{"formula": "cubic perovskite RbGeI3", "case": "at a pressure of 1 GPa", "xc": "LDA", "calculated VBM–CBM gap [eV]": 0.00}
{"formula": "GaAlAsSb", "sg": "P3m1", "xc": "RPBE", "calculated VBM–CBM gap [eV]": 0.20}
{"formula": "Na3CuI4", "sg": "R-3m", "case": "at 1.5 GPa", "xc": "HSEsol", "calculated VBM–CBM gap [eV]": 3.38}
{"formula": "PbSeO3", "case": "isolated sheet", "xc": "PBE", "calculated VBM–CBM gap [eV]": 1.09}
{"formula": "2H-AgGaO2", "sg": "P63/mmc, no. 194", "case": "under biaxial strain of -2.4% in the (0001) plane", "experimental value": "unstrained AgGaO2 (β, cristobalite type): band gap 2.18 eV", "xc": "PBE+D3(BJ)", "calculated VBM–CBM gap [eV]": 0.58}
{"formula": "InGaNAs", "sg": "P3m1, no. 156", "case": "+2.4% strain along the [0001] axis, no transverse cell relaxation", "xc": "PBEsol", "calculated VBM–CBM gap [eV]": 0.00}
{"formula": "Rb2CaH2Cl2", "sg": "P4/mmm, no. 123", "xc": "WC", "calculated VBM–CBM gap [eV]": 3.55}
{"formula": "Co3PdSi4", "sg": "R3, no. 146", "case": "at a pressure of 12 GPa", "xc": "PBE", "calculated VBM–CBM gap [eV]": 0.00}
{"formula": "TaNbWC3", "sg": "P3m1, no. 156", "case": "(0001)-plane biaxial strain: -1.5%, cell clamped out of plane", "xc": "optB86b-vdW", "calculated VBM–CBM gap [eV]": 0.00}
{"formula": "LaScAl2O6", "sg": "P-3m1, no. 164", "case": "under biaxial strain of -0.5% in the (10-10) plane", "xc": "PBE0", "calculated VBM–CBM gap [eV]": 5.85}
{"formula": "ordered Sc0.5Al0.5N", "sg": "P3m1, no. 156", "case": "at a pressure of 3 GPa", "xc": "GW (G₀W₀@PBE)", "calculated VBM–CBM gap [eV]": 4.05}
{"formula": "CsRbOs4O12", "sg": "I-4m2, no. 119", "case": "under biaxial strain of -3% in the (001) plane", "xc": "PW91", "calculated VBM–CBM gap [eV]": 0.00}